tetragonal Al₂AsSb (P-4m2, #115), C-on-As substitution, chemically ordered alloy by DD-RSH-CAM (remark: this method missed its lab check) -> highest stable charge state 0.00 e, lowest charge state that is stable -1 e
bilayer of GaSe-type Ga2SeTe (Se-Ga-Ga-Te from the bottom) on SnSe2 with its upper layer shifted 5/12 of the cell's long diagonal from AbC CaaC stacking, letters read from the bottom, capitals for anions, all layers strained to one lattice, AbC AbbA stacking at 1/3 by r²SCAN+rVV10 (remark: not checked against measurements) -> energy relative to AbC AbbA stacking 10.82 meV per unit cell, interlayer spacing d (between the facing atomic planes) 3.230 Å, potential step ΔV (upper minus lower vacuum) 416.8 mV
amorphous GaZnO_x (Ga/Zn = 1/5), O atom (bonded to 1 Ga and 3 Zn; 2.44 Å from the defect) at an O vacancy (charge +2; the missing O was bonded to 5 Zn; nearest metals Zn at 2.3 Å, Zn at 2.3 Å, Zn at 2.4 Å, Zn at 2.6 Å and Zn at 2.7 Å) by r2SCAN (remark: not checked against measurements; a learned potential made the glass; includes a lasting rearrangement of the glass; without the cell's charged background, about 0.2 eV higher per unit of positive charge; with the core hole its sign may differ) -> initial-state oxygen 1s core-electron binding energy minus its mean value in the film without defects 0.69 eV, initial-state O 1s core-level binding energy shift relative to the same atom in the defect-free structure 0.52 eV
reduced-density amorphous InGaZnO₄ (ρ = 5.53 g cm⁻³), 19 O atoms (those within 4 Å of the defect) at an O vacancy with one H 4.3 Å away (charge +1; as H on metal; the missing O was bonded to 3 Ga and 1 Zn; the metals nearest to the vacant site are Ga at 2.1 Å, Zn at 2.2 Å, Ga at 2.4 Å, Ga at 2.5 Å and Ga at 3.1 Å) by r2SCAN (remark: not checked against measurements; a learned potential made the glass; the structure isn't a minimum in HSE06; without the cell's charged background, about 0.2 eV higher per unit of positive charge) -> mean initial-state O 1s core-level shift (CLS) in binding energy vs. the same atoms without the defect 0.27 eV
HfZrO4 (Pc), C on O's site next to N on O's site, polar orthorhombic phase, Hf and Zr in alternate (001) planes, charge +3, at a 4-fold site of O and a 3-fold site of O, C1 symmetry, local vibrational mode: the 2nd highest of 3, mainly a stretch of O-C by r2SCAN (remark: its lab check passed, but had no case like this; the structure may be metastable in r2SCAN) -> harmonic vibrational frequency 1044 1/cm, harmonic LVM frequency (defect nitrogen as ¹⁵N instead of ¹⁴N) 1043 1/cm, harmonic wavenumber ν̃ with the defect's carbon-12 atom replaced by carbon-13 1016 1/cm, harmonic LVM frequency with one ¹⁶O located 1.37 Å from the defect C replaced by ¹⁸O 1028 1/cm
cubic vanadium monocarbide (VC) (Fm-3m, #225), O interstitial, O kicks out one C and occupies its site, O₂ partial pressure of 1 bar, neglecting compound formation by PBEsol on rescaled r²SCAN geometries (remark: not checked against measurements; run without spin, though r2SCAN would give the crystal moments) -> log₁₀ ceq (dissolved O atoms per host atom, T = 100 °C) -7.0, log₁₀ ceq (dissolved O atoms per host atom, T = 400 °C) -5.6, log₁₀ ceq (dissolved O atoms per host atom, T = 800 °C) -4.8
Si₃N₄ film on the Si(001) substrate, N atom (bonded to 1 H at 1.01 Å and 2 Si at 1.72 to 1.74 Å; bonded to the added H; 4.5 Å into the amorphous Si3N4 from the interface) at interstitial H (charge +1; 4.2 Å into the amorphous Si3N4 from the interface) in a stack by HSE06 (remark: one small model of the interface) -> q_N (IAO, ground state) -1.03 e
hexagonal titanium silicocarbide (Ti₃SiC₂) (P6₃/mmc, #194), vacancy-assisted La migration, replacing silicon, with a silicon-site vacancy as its partner by RPBE on r²SCAN geometries (remark: the same calculation in r2SCAN missed its lab check) -> extrinsic diffusion activation energy (fixed vacancy concentration) 0.69 eV
bare Mo(110) surface, band of the rock of CH3 bonded to N (mixed with the antisymmetric N-C stretch of CH3 bonded to N; the 4th highest in wavenumber of 4 such; one mode per cell) at the reacting site after the step SiMe3(NMe2) → SiMe3* + NMe2*, A_cell = 1.1 nm² by r²SCAN+rVV10 (remark: the product may have lower forms) -> portion of the band attributable to the stated motion 48 %
the (21-31) twin boundary in hcp Ti by r2SCAN (remark: r2SCAN puts another bulk phase lower; may depend on the cell's size; the boundary is a wide layer) -> largest cavity radius, center to nearest nucleus 2.06 Å
amorphous GaZnO_x (Ga/Zn = 5/1), O atom (bonded to 3 Ga at 1.85 to 1.87 Å), sample 8, generated by quenching, no defect introduced by LAK on r²SCAN geometries (remark: such values missed their lab check; a learned potential made the glass) -> ¹⁷O NMR quadrupolar coupling parameter C_Q 5.54 MHz
reaction Sc(MeCp)3* → Sc(cyclo[C(CH2)CHCHCHCH])(MeCp)2* + H* on Al/Sc-terminated Al3Sc(111) precovered with 15.3 Al per nm², lateral cell area: 2.03 nm² by RPBE//rev-vdW-DF2 (remark: the surface itself rearranges; it binds differently on the clean surface) -> transition-state energy relative to that on the clean surface, both referenced to the gas phase 0.07 eV
MoP (P-6m2), Fe on P's site by PBEsol on r²SCAN geometries (remark: not checked against measurements) -> dissolution energy of Fe with elemental bulk Fe and P as reference states 3.37 eV
Sn diffusion along the coincidence interface of Mo(110) with Ti-terminated TiN(111), matched at 14:13 surface cells, rotated by 0.8°, TiN strained by 0.2% and -2.7% by PBEsol (remark: the same calculation in r2SCAN missed its lab check; an idealized interface) -> diffusion barrier of the Sn_MoV_Mo pair along [-111] 1.76 eV, diffusion barrier of the Sn_MoV_Mo pair along [1-12] 1.76 eV
bare β-Si₃N₄ (0001) surface, intact adsorbed CF4, at a coverage of 0.67/nm² by r²SCAN on r²SCAN+rVV10 geometries (remark: the surface is metastable, as it has a lower form; at best metastable, as a reacted form is lower) -> adsorbate-induced VL shift vs. the surface before adsorption -0.53 eV
orthorhombic MgO₂Zn (Pmc2₁, #26), Ir-on-Zn substitution, chemically ordered alloy by r²SCAN with HSE06 band edges -> zero-phonon line for electron capture in charge state +2 2.12 eV, lattice reorganization energy λ (e⁻ capture, initial q = +2) 1.00 eV, avg. phonon energy (e⁻ capture at q = +2) 74 meV, lower bound on the electron–phonon coupling strength (Huang–Rhys S) for electron capture at defect charge +2 13.5, classical barrier for nonradiative electron capture in the +2 charge state 0.31 eV, emission FWHM at 300 K for electron capture in charge state +2 0.68 eV